Simulation summary

wurtzite aluminium nitride, Sc–N defect pair (Sc_Al–N_i), charge +1, Cs symmetry, atom: the defect's N, with 1 N, 1 Al and 1 Sc as neighbours; r2SCAN meta-GGA; largest eigenvalue of the on-site force-constant matrix (all other atoms held fixed): 75.0 eV/Å²; on-site force constant along the intermediate principal axis (all other atoms fixed): 13.9 eV/Å²; on-site force constant along the softest direction (all other atoms fixed): 1.34 eV/Å²
2H-molybdenum(IV) sulfide (space group P6_3/mmc), O–H defect pair (O_S–H_i), 2H polytype, at the measured lattice, charge 0, Cs symmetry, atom: the defect's H, with 1 O as neighbours; r2SCAN meta-GGA; largest eigenvalue of the on-site force-constant matrix (all other atoms held fixed): 43.9 eV/Å²; on-site force constant along the intermediate principal axis (all other atoms fixed): 2.14 eV/Å²; on-site force constant along the softest direction (all other atoms fixed): 1.39 eV/Å²; harmonic ZPE(H) − ZPE(D): 84 meV
polar orthorhombic hafnium dioxide (space group Pca2_1), Si–Y defect pair (Si_Hf–Y_Hf), charge -1, C1 symmetry, atom: the defect's Si, with 4 O as neighbours; r2SCAN meta-GGA; largest eigenvalue of the on-site force-constant matrix (all other atoms held fixed): 35.5 eV/Å²; on-site force constant along the intermediate principal axis (all other atoms fixed): 32.9 eV/Å²; on-site force constant along the softest direction (all other atoms fixed): 23.2 eV/Å²
cubic diamond (carbon), S–S defect pair (S_C–S_C), charge -2, Cs symmetry, atom: the defect's S, with 7 C and 1 S as neighbours; r2SCAN meta-GGA; largest eigenvalue of the on-site force-constant matrix (all other atoms held fixed): 70.4 eV/Å²; on-site force constant along the intermediate principal axis (all other atoms fixed): 44.9 eV/Å²; on-site force constant along the softest direction (all other atoms fixed): 41.5 eV/Å²
alpha-Al2O3 (space group R-3c), C on Al's site next to C on Al's site, charge +4, Ci symmetry, atom: the other of the defect's two C, with 3 O as neighbours; r2SCAN meta-GGA; largest eigenvalue of the on-site force-constant matrix (all other atoms held fixed): 74.5 eV/Å²; on-site force constant along the intermediate principal axis (all other atoms fixed): 58.9 eV/Å²; on-site force constant along the softest direction (all other atoms fixed): 24.1 eV/Å²
A-lanthanum(III) oxide, Zr–O defect pair (Zr_La–O_i), charge +1, at a 6-fold site of O, C1 symmetry, atom: the defect's O, with 1 O, 1 Zr and 3 La as neighbours; r2SCAN meta-GGA; largest eigenvalue of the on-site force-constant matrix (all other atoms held fixed): 27.8 eV/Å²; on-site force constant along the intermediate principal axis (all other atoms fixed): 8.93 eV/Å²; on-site force constant along the softest direction (all other atoms fixed): 5.10 eV/Å²
cubic yttrium(III) oxide (space group Ia-3), N–Si defect pair (N_O–Si_Y), charge +1, C1 symmetry, atom: the defect's Si, with 3 O and 1 N as neighbours; r2SCAN meta-GGA; largest eigenvalue of the on-site force-constant matrix (all other atoms held fixed): 35.0 eV/Å²; on-site force constant along the intermediate principal axis (all other atoms fixed): 32.0 eV/Å²; on-site force constant along the softest direction (all other atoms fixed): 29.1 eV/Å²